Computed values

We ran r2SCAN+D3(BJ) on a sheet of Sn2VS6 (R-3) (2 layers) and found that its work function φ is 6.17 eV.
When the (100) surface of ZrGaSe (P4/nmm) (3.7 Å film) is calculated with v2-sregTM, the work function φ is 4.60 eV.
When the (100) surface of SnNi6TeSe (I4mm) (3.7 Å film) is calculated with LDA, the work function φ is 4.62 eV.
We ran PBEsol on the (110) surface of Ag4Zr (I4/m) (13.9 Å film) and found that its work function φ is 4.57 eV.
We ran TASK on the (010) surface of Ga2CrSb2 (Ibam) (17.5 Å film) (remark: doubtful) and found that its work function φ is 4.41 eV.
We ran HISS+SOC on the (110) surface of MoW2Ta (F-43m) (11.2 Å film) and found that its work function φ is 4.92 eV.
When the (101) surface of TiMg (P4/nmm) (13.7 Å film) is calculated with LDA, the work function φ is 3.66 eV.
We ran r2SCAN+SOC on the (001) surface of Au2Ag3 (C2/m) (13.6 Å film) and found that its work function φ is 4.23 eV.